Computed values

Calculations on Ti3In2 in R-3m, No. 166 with r2SCAN (remark: doubtful) yield a theoretical density of 6.546 g cm⁻³, an average nearest-neighbor distance of 2.870 angstrom, a unit cell dimension a of 4.681 angstrom, a unit cell dimension c of 14.96 angstrom and an average of the 14 shortest interatomic distances from the In site of 3.106 angstrom.

Calculations on HfNbSiN in R3m, No. 160 with PBEsol yield a theoretical density of 9.163 g cm⁻³, an average nearest-neighbor distance of 2.311 angstrom, a unit cell dimension a of 3.230 angstrom, a unit cell dimension c of 18.87 angstrom and an average of the 6 shortest interatomic distances from the Si site of 2.727 angstrom.

Calculations on InB3Sb4 in P-4m2, No. 115 with r2SCAN yield a theoretical density of 6.072 g cm⁻³, an average nearest-neighbor distance of 2.373 angstrom, a unit cell dimension a of 3.885 angstrom, a unit cell dimension c of 11.49 angstrom and a mean first-shell distance ⟨R⟩ for the Sb site of 2.322 angstrom.

With r2SCAN, we obtain for YTaO4 in Cmc21, No. 36 a theoretical density of 7.048 g cm⁻³, an average nearest-neighbor distance of 1.996 angstrom, a unit cell dimension a of 3.848 angstrom, a cell parameter along the b axis of 15.12 angstrom, a unit cell dimension c of 5.410 angstrom and an average of the 9 shortest interatomic distances from the Y site of 2.572 angstrom. As measured, YTaO4 (phase not stated) has a density of 7.5 g/cm³ (Nb-activated phosphor).

With r2SCAN, we obtain for Mg3AuAl3Si2 in P-62m, No. 189 a theoretical density of 4.282 g cm⁻³, an average nearest-neighbor distance of 2.623 angstrom, a unit cell dimension a of 6.683 angstrom, a unit cell dimension c of 4.081 angstrom and an average of the 9 shortest interatomic distances from the Au site of 2.677 angstrom.

With r2SCAN, we obtain for Nb2WMo in P4mm, No. 99 a theoretical density of 11.54 g cm⁻³, an average nearest-neighbor distance of 2.770 angstrom, a unit cell dimension a of 3.213 angstrom, a unit cell dimension c of 6.487 angstrom and an average of the 14 shortest interatomic distances from the Nb site of 2.989 angstrom.

Calculations on TaCu3 in Pm-3m, No. 221 with r2SCAN yield a theoretical density of 11.44 g cm⁻³, an average nearest-neighbor distance of 2.672 angstrom, a unit cell dimension a of 3.778 angstrom and an average of the 12 shortest interatomic distances from the Cu site of 2.672 angstrom.

With r2SCAN, we obtain for GaSnSb in P-3m1, No. 164 a theoretical density of 5.485 g cm⁻³, an average nearest-neighbor distance of 2.653 angstrom, a unit cell dimension a of 4.463 angstrom, a unit cell dimension c of 10.89 angstrom and an average of the 4 shortest interatomic distances from the Sn site of 2.784 angstrom.